First-principles data

At the LAK on r2SCAN geometries level, an O atom (bonded to 2 Ga and 2 Zn; to 2 Ga and 1 Zn without the defect; 2.42 Å from the defect) at interstitial H (charge -1; as H on metal; nearest metals Ga at 1.7 Å, Zn at 1.7 Å, Ga at 2.4 Å, In at 2.9 Å and In at 2.9 Å) in a-InGaZnO (In:Ga:Zn = 3:2:1) (remark: such values missed their lab check; a learned potential made the glass; usually not the lowest form at this charge; the sign means little, as η is near 1) shows a ¹⁷O quadrupole coupling constant (C_Q) of 3.72 MHz.
At the DFT-r2SCAN level, an O atom (bonded to 1 In and 2 Ga at 1.81 to 2.17 Å) in a-InGaZnO (In:Ga:Zn = 2:3:1) (defect-free quenched configuration #5) (remark: such values missed their lab check; a learned potential made the glass) shows a ¹⁷O quadrupole coupling constant (C_Q) of 5.90 MHz and an electric field gradient asymmetry parameter of 0.19.
At the HSE06 on r2SCAN geometries level, an O atom (bonded to 1 Ga and 3 Zn; 3.29 Å from the defect) at an O vacancy (charge +2; the missing O was bonded to 4 Zn; nearest metals Zn at 2.1 Å, Zn at 2.6 Å, Zn at 2.8 Å, Zn at 2.9 Å and Ga at 3.5 Å) in a-InGaZnO (In:Ga:Zn = 1:3:6) (remark: such values missed their lab check; a learned potential made the glass) shows a ¹⁷O quadrupole coupling constant (C_Q) of 1.63 MHz.
According to LAK on r2SCAN geometries, an O atom (bonded to 1 In and 2 Ga; 3.78 Å from the defect) at an O vacancy (charge 0; the missing O was bonded to 1 In and 2 Ga; nearest metals Ga at 1.7 Å, In at 1.8 Å, Ga at 2.4 Å, Ga at 3.4 Å and Ga at 3.4 Å) in a-InGaO (In:Ga = 1:2) (remark: such values missed their lab check; a learned potential made the glass; it may ionize in a larger cell) has a ¹⁷O quadrupole coupling constant (C_Q) of 4.68 MHz.
At the HSE06 on r2SCAN geometries level, an O atom (bonded to 3 In; to 4 In without the defect; 2.02 Å from the defect) at an O vacancy holding one H (charge +1; as H on metal; the missing O was bonded to 3 In; nearest metals In at 1.9 Å, In at 2.0 Å, In at 2.1 Å, Zn at 3.5 Å and In at 3.5 Å) in a-InZnO (In:Zn = 5:1) (remark: such values missed their lab check; a learned potential made the glass) shows a ¹⁷O quadrupole coupling constant (C_Q) of -4.03 MHz.
According to DFT-r2SCAN, an O atom (bonded to 2 Ga and 1 Zn at 1.89 to 1.90 Å) in a-GaZnO (Ga:Zn = 2:1) (defect-free quenched configuration #8) (remark: such values missed their lab check; a learned potential made the glass) has a ¹⁷O quadrupole coupling constant (C_Q) of 5.57 MHz and an electric field gradient asymmetry parameter of 0.36.
At the HSE06 on r2SCAN geometries level, an O atom (bonded to 2 Ga and 2 Zn; 2.69 Å from the defect) at an O vacancy holding one H (charge +1; as H on metal; the missing O was bonded to 3 Ga; nearest metals Ga at 1.9 Å, Ga at 2.0 Å, Ga at 2.3 Å, Ga at 3.4 Å and Ga at 3.4 Å) in amorphous Ga-Zn oxide (Ga:Zn = 5:1) (remark: such values missed their lab check; a learned potential made the glass) shows a ¹⁷O quadrupole coupling constant (C_Q) of -2.50 MHz.
At the LAK on r2SCAN geometries level, an O atom (bonded to 2 Ga and 1 Zn; 2.92 Å from the defect) at interstitial H (charge -1; as H on metal; nearest metals Ga at 1.5 Å, Ga at 2.6 Å, Ga at 2.8 Å, Ga at 3.4 Å and Zn at 3.4 Å) in a-InGaZnO (In:Ga:Zn = 1:2:1) (remark: such values missed their lab check; a learned potential made the glass; usually not the lowest form at this charge; includes a lasting rearrangement of the glass) shows a ¹⁷O quadrupole coupling constant (C_Q) of -5.11 MHz.
According to LAK on r2SCAN geometries, an O atom (bonded to 3 Ga; 2.31 Å from the defect) at an O vacancy (charge +2; the missing O was bonded to 3 Ga; nearest metals Ga at 2.3 Å, Ga at 2.3 Å, Ga at 2.5 Å, Ga at 3.1 Å and Ga at 3.1 Å) in non-crystalline Ga₂O₃ (remark: such values missed their lab check; a learned potential made the glass) has a ¹⁷O quadrupole coupling constant (C_Q) of 6.51 MHz.
According to LAK on r2SCAN geometries, an O atom (bonded to 2 In and 2 Ga; 2.45 Å from the defect) at interstitial H (charge -1; as H on metal; nearest metals In at 1.8 Å, In at 2.0 Å, Ga at 2.8 Å, Ga at 2.8 Å and In at 3.2 Å) in a-InGaO (In:Ga = 1:5) (remark: such values missed their lab check; a learned potential made the glass; usually not the lowest form at this charge; includes a lasting rearrangement of the glass) has a ¹⁷O quadrupole coupling constant (C_Q) of 4.34 MHz.
At the DFT-r2SCAN level, an O atom (bonded to 2 In and 1 Ga at 1.93 to 2.19 Å) in amorphous In-Ga-Zn oxide (In:Ga:Zn = 3:1:1) (defect-free, quenched sample 7) (remark: such values missed their lab check; a learned potential made the glass) shows a ¹⁷O quadrupole coupling constant (C_Q) of 4.38 MHz and an electric field gradient asymmetry parameter of 0.58.
At the HSE06 on r2SCAN geometries level, an O atom (neighbours Ga at 1.84 Å (which has 4 O), Ga at 1.93 Å (5 O), Zn at 2.02 Å (4 O); 2.47 Å from the defect) at an O vacancy with one H 2.4 Å away (charge -1; as H on metal; the missing O was bonded to 1 Ga and 2 Zn; the metals nearest to the vacant site are Ga at 1.4 Å, Zn at 1.6 Å, Zn at 1.7 Å, Ga at 3.3 Å and Ga at 3.4 Å) in a-GaZnO (Ga:Zn = 1:1) (remark: such values missed their lab check; a learned potential made the glass; metals trap two of the electrons) shows a ¹⁷O quadrupole coupling constant (C_Q) of -4.90 MHz and an electric field gradient asymmetry parameter of 0.70.